| crystal | symmetry | case | theory | result |
|---|---|---|---|---|
| rutile (TiO2) | - | Mg_Ti center | r²SCAN | off-center displacement of Mg (charge state 0) 0.16 Å |
| beta-Ga2O3 | C2/m | Mg on Ga's site, on the 4i site with 6 O neighbours at a mean 2.00 Å | HSE06 | off-center displacement of Mg (charge state +1) 0.11 Å |